With r²SCAN, we obtain for Al4AsBiNSb [Pm] (remark: doubtful: the cells may differ in a second way, such as a distortion that only some of them made, so their differences needn't come from the stated change) a mean distance from N to its 4 nearest neighbours of 1.977 Å. With r²SCAN, we obtain for Pb substituting for V in MnV2O4 [I41/amd] (1 in 8) (remark: not the ground state; doubtful: the reference from which the result counts may be unsound) a substitution energy of 4.28 eV. With rev-vdW-DF2, we obtain for a (010)-oriented surface of La2AlSi (lanthanum aluminum silicide) [Pmc2_1] (thickness t = 6.1 Å) (remark: doubtful: it includes the strain energy of another functional's geometry) a surface energy of 1.18 J/m2. With GGA-PBEsol, we obtain for a (110)-oriented surface of MgO4S [I4_1/amd] (thickness t = 9.3 Å) a calculated smallest direct gap of 5.188 eV.